Simulation summary

DFT-HSE06 run on (100) GaPtNb6 surface (I4/mmm), 9.5 Å film (remark: doubtful) finished: mean density of states in a window of roughly ±0.2 eV centred on EF = 0.875 states/eV per atom
HISS run on (11-20) YCaSeS surface (R3m), 9.9 Å film finished: calculated E_gap = 0.00 eV